Calculations on a surface F atom (bonded to Hf; accepting an H bond from F; 1.5 Å below the adsorbate-free surface's top heavy atom) beside intact adsorbed HF on amorphous HfO2 surface at a coverage of 6.7 F atoms per nm² (θ = 0.84 nm⁻²) with r²SCAN+rVV10 (remark: one small patch, and a learned potential made the glass; the surface is metastable, as it has a lower form; at best metastable, as a reacted form is lower; a bond of the surface opens) yield an interatomic distance between bonded F and Hf atoms of 2.04 Å and an accepted H-bond length (H···acceptor, F donor) of 1.29 Å.